Simulation summary

Q: What does DFT-r2SCAN give for a neutral Al_Pb center in rhombohedral Al2O6PbSn (space group R3, No. 146) (40-atom supercell)?
A: The mean outward shift of the defect site's first shell of neighbours is -0.358 Å and the largest shift of a host atom is 0.503 Å.

Q: What does DFT-PBE give for a neutral Al vacancy (site 2 of 3) in GaAl3O6 (space group R3) (40-atom cell)?
A: The mean outward shift of the defect site's first shell of neighbours is 0.166 Å and the largest shift of a host atom is 0.198 Å.

Task: estimate the r2SCAN+D3(BJ) result for a neutral V_S center in 2H-tungsten disulfide (space group P6_3/mmc, No. 194) (24-atom supercell).
Answer: mean outward shift of the defect site's first shell of neighbours -0.043 Å and largest shift of a host atom 0.049 Å

Task: estimate the DFT-PBE result for a neutral V_N center in tetragonal CHf2N2Zr (space group I4/mmm, No. 139) (30-atom supercell).
Answer: mean outward shift of the defect site's first shell of neighbours 0.064 Å and largest shift of a host atom 0.086 Å

Q: What does DFT-PBE give for a neutral N vacancy (site 5 of 6) in YSc3In2N6 (space group Pmm2) (24-atom cell)?
A: The mean outward shift of the defect site's first shell of neighbours is 0.007 Å and the largest shift of a host atom is 0.128 Å.

Task: estimate the DFT-PBE result for a neutral V_Co center in β-cobalt aluminide (32-atom supercell).
Answer: mean outward shift of the defect site's first shell of neighbours -0.062 Å and largest shift of a host atom 0.062 Å

Q: What does DFT-PBEsol give for a neutral P_As center (site 1 of 4) in monoclinic ordered Ga0.8Al0.2P0.2As0.8 (space group Cm, No. 8) (30-atom supercell)?
A: The mean outward shift of the defect site's first shell of neighbours is -0.064 Å and the largest shift of a host atom is 0.065 Å.

Task: estimate the DFT-r2SCAN result for a neutral Al vacancy (next to 8 Al and 4 Ti) in TiTaAl6 (space group P4/mmm) (32-atom cell).
Answer: mean outward shift of the defect site's first shell of neighbours -0.005 Å and largest shift of a host atom 0.035 Å